First-principles data

GGA-PBEsol gives the band of the antisymmetric Si-C stretch of CH3 bonded to Si (mixed with the skeletal bend at Si bonded to two C and two O; rock of CH3 bonded to Si; one mode per cell) at the reacting site after the step O-H* + SiMe3(OEt) → O-SiMe2(OEt)* + CH4 on amorphous SiO2 with 4.1 OH per nm² (1.5 nm² cell) (remark: not checked against measurements; one small patch, and a learned potential made the glass; the product may have lower forms; rough, from few k-points) a per-cell infrared absorption intensity summed over x and y in the surface plane of 140 km/mol. GGA-PBEsol predicts that the band of the bend of OH bonded to Ga (the lower in wavenumber of 2 such; one mode per cell) at the reacting site after the step O-GaMe2* + H2O → O-GaMe(OH)* + CH4 (earlier: GaMe3 binds at O-H and loses Me as CH4) on amorphous InGaZnO4 with 6.9 OH per nm² (1.2 nm² cell) (remark: not checked against measurements; one small patch, and a learned potential made the glass; the product may have lower forms) has an integrated IR absorption intensity per cell, polarised along the surface normal of 8.9 km/mol. r2SCAN+rVV10 gives the band of the bend of SiH bonded to C and two Si (mixed with the antisymmetric Si-C stretch of C bonded to four Si; skeletal bend at C bonded to four Si; the lower in wavenumber of 2 such; one mode per cell) at the reacting site after the step SiH2Cl2(g) → SiHCl2* + H* (at the two atoms of one dimer (bare Si and bare C)) on clean, 2×1-reconstructed (001) face of silicon (simulation cell of 2.4 nm²) (remark: not checked against measurements; the product may have lower forms; less sure, as it couples to atoms that were held) an integrated IR absorption intensity per cell, polarised along the surface normal of 0.0 km/mol.